B2GP-PLYP-D3(BJ)//ωB97X-D3(BJ) predicts that gaseous Ru(NMe2) (name: (dimethylamido)ruthenium) (remark: not checked against measurements; not a one-electron transition, so may not be a spectrum's first strong band) has a first vertical ionization energy of 6.80 eV.

r2SCAN-D4//ωB97X-D3(BJ) gives gaseous InMePh (name: methyl(phenyl)indium) (remark: not checked against measurements) a first vertical ionization energy of 6.83 eV, an IE_ad of 5.82 eV, an EA_vert of 0.97 eV, an adiabatic EA of 1.46 eV and a vertical electron detachment energy of the anion of 1.72 eV.

PBE0-D3(BJ)//ωB97X-D3(BJ) predicts that gaseous SnMe4 (name: tetramethyltin) (remark: not checked against measurements) has a first vertical ionization energy of 9.36 eV and an IE_ad of 8.49 eV.

CCSD(T)//ωB97X-D3(BJ) predicts that gaseous Me2CO (name: acetone) has a first vertical ionization energy of 9.81 eV and an IE_ad of 9.68 eV.

r2SCAN-D4//ωB97X-D3(BJ) predicts that gaseous Zn(allyl) (name: (allyl)zinc) (remark: not checked against measurements) has a first vertical ionization energy of 7.12 eV, an IE_ad of 7.04 eV, an EA_vert of 0.97 eV, an adiabatic EA of 1.12 eV and a vertical electron detachment energy of the anion of 1.16 eV.

CCSD(T)//ωB97X-D3(BJ) gives gaseous B(OiPr) (name: isopropoxoboron) (remark: not checked against measurements) a first vertical ionization energy of 8.99 eV and an IE_ad of 8.64 eV.

r2SCAN-D4//ωB97X-D3(BJ) predicts that gaseous OsS3 (name: osmium trisulfide) (remark: not checked against measurements) has a first vertical ionization energy of 9.48 eV, an IE_ad of 9.20 eV, an EA_vert of 2.48 eV, an adiabatic EA of 2.67 eV and a vertical electron detachment energy of the anion of 2.70 eV.

ωB97M-V//ωB97X-D3(BJ) predicts that gaseous TaCl5(AsH3) (name: (arsine)pentachlorotantalum) (remark: not checked against measurements) has a first vertical ionization energy of 10.42 eV, an EA_vert of 2.26 eV, an adiabatic EA of 2.59 eV and a vertical electron detachment energy of the anion of 2.92 eV.

r2SCAN-D4//ωB97X-D3(BJ) predicts that gaseous SiFCl3 (name: trichlorofluorosilane) (remark: this method's mean absolute error is over its lab check's limit) has a first vertical ionization energy of 11.44 eV and an adiabatic EA of 0.76 eV.

B2GP-PLYP-D3(BJ)//ωB97X-D3(BJ) predicts that gaseous Nb(SH)3 (name: tris(sulfanyl)niobium) (remark: not checked against measurements; the neutral has a lower form) has a first vertical ionization energy of 7.67 eV, an IE_ad of 7.22 eV, an EA_vert of 1.19 eV and an electron affinity (adiabatic, anion rearranged) of 3.29 eV.

B2GP-PLYP-D3(BJ)//ωB97X-D3(BJ) gives gaseous CHF2CF2CHF2 (name: 1,1,2,2,3,3-hexafluoropropane) a first vertical ionization energy of 12.64 eV and an IE_ad of 11.55 eV.

CCSD(T)//ωB97X-D3(BJ) predicts that gaseous Ti(SH)3 (name: tris(sulfanyl)titanium) (remark: not checked against measurements; a large triples correction) has a first vertical ionization energy of 7.95 eV and an IE_ad of 7.61 eV.

B2GP-PLYP-D3(BJ)//ωB97X-D3(BJ) predicts that gaseous ScCl3(NH3) (name: amminetrichloroscandium) (remark: not checked against measurements) has a first vertical ionization energy of 10.84 eV, an IE_ad of 10.20 eV, an EA_vert of 0.28 eV, an adiabatic EA of 0.54 eV and a vertical electron detachment energy of the anion of 1.33 eV.

ωB97M-V//ωB97X-D3(BJ) gives gaseous InH2(NMe3) (name: dihydrido(trimethylamine)indium) (remark: not checked against measurements) a first vertical ionization energy of 6.35 eV, an IE_ad of 5.40 eV, an EA_vert of 0.29 eV, an adiabatic EA of 0.89 eV and a vertical electron detachment energy of the anion of 1.31 eV.

ωB97M-V//ωB97X-D3(BJ) predicts that gaseous HfHF3 (name: trifluorohydridohafnium) (remark: not checked against measurements) has a first vertical ionization energy of 12.16 eV, an IE_ad of 11.15 eV, an adiabatic EA of 0.21 eV and a vertical electron detachment energy of the anion of 1.59 eV.

B2GP-PLYP-D3(BJ)//ωB97X-D3(BJ) gives gaseous IrF(CO) (name: carbonylfluoroiridium) (remark: not checked against measurements) a first vertical ionization energy of 10.28 eV, an IE_ad of 9.81 eV, an EA_vert of 3.09 eV, an adiabatic EA of 3.27 eV and a vertical electron detachment energy of the anion of 3.39 eV.

CCSD(T)//ωB97X-D3(BJ) predicts that gaseous InI3 (name: indium triiodide) (remark: not checked against measurements) has a first vertical ionization energy of 9.61 eV, an IE_ad of 9.26 eV and an adiabatic EA of 2.41 eV.

ωB97M-V//ωB97X-D3(BJ) predicts that gaseous BCl (name: boron monochloride) has a first vertical ionization energy of 10.15 eV and an IE_ad of 9.94 eV.

r2SCAN-D4//ωB97X-D3(BJ) predicts that gaseous SnCl4(PH3) (name: tetrachloro(phosphine)tin) (remark: not checked against measurements) has a first vertical ionization energy of 9.99 eV, an EA_vert of 1.29 eV, an adiabatic EA of 2.52 eV and a vertical electron detachment energy of the anion of 3.41 eV.

PBE0-D3(BJ)//ωB97X-D3(BJ) gives gaseous HfCl3(acac) (name: (acetylacetonato)trichlorohafnium) (remark: not checked against measurements) a first vertical ionization energy of 9.53 eV, an IE_ad of 9.11 eV, an EA_vert of 1.25 eV, an adiabatic EA of 1.75 eV and a vertical electron detachment energy of the anion of 2.22 eV.

ωB97M-V//ωB97X-D3(BJ) predicts that gaseous TiCl3(OSiMe3) (name: trichloro(trimethylsiloxo)titanium) (remark: not checked against measurements) has a first vertical ionization energy of 10.77 eV, an IE_ad of 9.68 eV, an EA_vert of 1.77 eV, an adiabatic EA of 2.54 eV and a vertical electron detachment energy of the anion of 3.18 eV.

PBE0-D3(BJ)//ωB97X-D3(BJ) predicts that gaseous AlH2Ph (name: dihydrido(phenyl)aluminium) (remark: not checked against measurements) has a first vertical ionization energy of 9.19 eV, an IE_ad of 8.82 eV, an EA_vert of 0.36 eV, an adiabatic EA of 0.55 eV and a vertical electron detachment energy of the anion of 1.14 eV.

CCSD(T)//ωB97X-D3(BJ) gives gaseous PdBr2 (name: palladium dibromide) (remark: not checked against measurements; spin-contaminated) a first vertical ionization energy of 9.76 eV.

ωB97M-V//ωB97X-D3(BJ) predicts that gaseous SnCl2(PMe3) (name: dichloro(trimethylphosphine)tin) (remark: not checked against measurements) has a first vertical ionization energy of 8.39 eV, an IE_ad of 7.94 eV, an adiabatic EA of 0.78 eV and a vertical electron detachment energy of the anion of 2.10 eV.

B2GP-PLYP-D3(BJ)//ωB97X-D3(BJ) gives gaseous Sb(OEt)2 (name: diethoxoantimony) (remark: not checked against measurements) a first vertical ionization energy of 7.29 eV, an IE_ad of 6.71 eV, an EA_vert of 0.80 eV, an adiabatic EA of 1.18 eV and a vertical electron detachment energy of the anion of 1.30 eV.

PBE0-D3(BJ)//ωB97X-D3(BJ) predicts that gaseous Mo(allyl) (name: (allyl)molybdenum) (remark: not checked against measurements) has a first vertical ionization energy of 6.53 eV, an IE_ad of 6.02 eV and an EA_vert of 0.59 eV.

B2GP-PLYP-D3(BJ)//ωB97X-D3(BJ) predicts that gaseous Sn(OMe)4 (name: tetramethoxotin) (remark: not checked against measurements) has a first vertical ionization energy of 10.29 eV, an IE_ad of 9.33 eV, an adiabatic EA of 1.09 eV and a vertical electron detachment energy of the anion of 2.48 eV.

ωB97M-V//ωB97X-D3(BJ) gives gaseous Ge(vinyl)2 (name: divinylgermanium) (remark: not checked against measurements) a first vertical ionization energy of 8.33 eV, an IE_ad of 7.85 eV, an EA_vert of 0.75 eV, an adiabatic EA of 0.91 eV and a vertical electron detachment energy of the anion of 0.92 eV.

CCSD(T)//ωB97X-D3(BJ) gives gaseous YCl (name: yttrium monochloride) (remark: not checked against measurements) a first vertical ionization energy of 6.70 eV, an IE_ad of 6.67 eV, an EA_vert of 0.44 eV, an adiabatic EA of 0.56 eV and a vertical electron detachment energy of the anion of 0.65 eV.

PBE0-D3(BJ)//ωB97X-D3(BJ) gives gaseous GeF4(OH2) (name: aquatetrafluorogermanium) (remark: not checked against measurements) a first vertical ionization energy of 13.44 eV, an EA_vert of 0.26 eV, an adiabatic EA with the anion optimized to a complex of weakly interacting fragments of 1.70 eV and an anion VDE (anion is a weakly bound complex of fragments) of 4.25 eV.

r2SCAN-D4//ωB97X-D3(BJ) gives gaseous Nb(NtBu)Cl (name: (tert-butylimido)chloroniobium) (remark: not checked against measurements) a first vertical ionization energy of 6.97 eV, an IE_ad of 6.78 eV and an EA_vert of 0.92 eV.

PBE0-D3(BJ)//ωB97X-D3(BJ) gives gaseous SiF3Cl (name: chlorotrifluorosilane) a first vertical ionization energy of 13.17 eV and an IE_ad of 12.53 eV.